First-principles data

yuanjiangite (AuSn), ε_[112̄0] = +2%, uniaxial / PET-MAD-S 1.6 (machine-learned potential) / minimum optical phonon frequency ω_min at the Γ point (imaginary modes negative): 41.97 cm⁻¹
rhombohedral ordered Ge₀.₅Si₂.₅C (R3m), +2% equibiaxial strain in (0001) / DFT-PBEsol / density of electronic states g(E) within roughly 0.2 eV on either side of the Fermi level: 0.211 states/eV per atom / average in-plane stress (tensile positive): 0.208 GPa